Simulation summary

In3Y4BN8 (space group P3m1) by PET-OMAD-S (machine-learned potential) -> formation energy -0.69 eV per atom
Pb3ZnS4 (space group P-43m) by PBEsol -> formation energy -0.37 eV per atom
CoNiAs (space group F-43m) by RPA@r2SCAN -> formation energy -0.11 eV per atom
Ba2NiP2 (space group I4/mmm) by r²SCAN -> formation energy -0.84 eV per atom
Cu3LaAs2 (space group P-3m1) by r2SCAN+D3(BJ) -> formation energy -0.61 eV per atom
Co2PtCu4 (space group Imm2) by SevenNet-l3i5 (machine-learned potential) -> formation energy 0.05 eV per atom
MgMoSe4 (space group P2/c) by PBEsol -> formation energy -0.44 eV per atom
Mn6NiAl (space group Pm-3) by r²SCAN -> formation energy 0.07 eV per atom
PbZn5Se4Te2 (space group P3m1) by PET-OMat-S (machine-learned potential) -> formation energy -0.54 eV per atom
Li4Pd2GaAl (space group P-6m2) by HSE06 (remark: doubtful: it includes the strain energy of another functional's geometry) -> formation energy -0.51 eV per atom
Ti8AsP3Sb4 (space group I4/mmm) by PBEsol -> formation energy -0.61 eV per atom
CsIF2 (space group R-3m) by r²SCAN -> formation energy -2.09 eV per atom
copper(II) hexafluorosilicate (space group R-3) by PBEsol -> formation energy -2.50 eV per atom
W3PtS6Se2 (space group P3m1) by rev-vdW-DF2 -> formation energy -0.50 eV per atom
Cu4Zn5 (space group I4/mmm) by r²SCAN -> formation energy -0.08 eV per atom
NaLaZr2O6 (space group P4/mmm) by SevenNet-l3i5 (machine-learned potential) -> formation energy -3.09 eV per atom
C5Ge4Si7 (space group Pm) by N12 (remark: doubtful: it includes the strain energy of another functional's geometry) -> formation energy 0.50 eV per atom
PdSiS2Se (space group C2/m) by LDA (remark: doubtful: it includes the strain energy of another functional's geometry) -> formation energy -0.53 eV per atom
MgMn2O3 (space group C2/m) by PBEsol -> formation energy -1.73 eV per atom
Pt2Pb5 (space group R-3m) by PET-OMAD-S (machine-learned potential) -> formation energy -0.08 eV per atom
Ba2FeF6 (space group I4/mmm), spin-polarized, FM by PBEsol -> formation energy -3.16 eV per atom
Ti3Ge (space group Pm-3n) by LDA -> formation energy -0.51 eV per atom
HgIn4As4Te (space group R3m) by HSE06 (remark: doubtful: it includes the strain energy of another functional's geometry) -> formation energy -0.33 eV per atom
NiAuIn (space group Imma) by PBEsol -> formation energy -0.14 eV per atom
C3H5NSe2 (space group P-1) by OFR2 (remark: doubtful: it includes the strain energy of another functional's geometry) -> formation energy -0.01 eV per atom
Pd6AlBi (space group Amm2) by LDA (remark: doubtful: it includes the strain energy of another functional's geometry) -> formation energy -0.45 eV per atom
Ni8AuAgSn2 (space group P3m1) by HSE06 -> formation energy 0.04 eV per atom
FrKLiAuTe2 (space group P3m1) by BEEF-vdW -> formation energy -0.85 eV per atom
Rb2GeBr3Cl2I (space group P1) by PET-MAD-S 1.6 (machine-learned potential) -> formation energy -1.40 eV per atom
Zn6S2Se3Te (space group Pm) by rSCAN (remark: doubtful: it includes the strain energy of another functional's geometry) -> formation energy -0.82 eV per atom
Pt2TaS6 (space group C2/m) by r²SCAN (remark: doubtful: it includes the strain energy of another functional's geometry) -> formation energy -0.63 eV per atom
C6H6N2OTe2 (space group P2_1) by rVV10 -> formation energy -0.01 eV per atom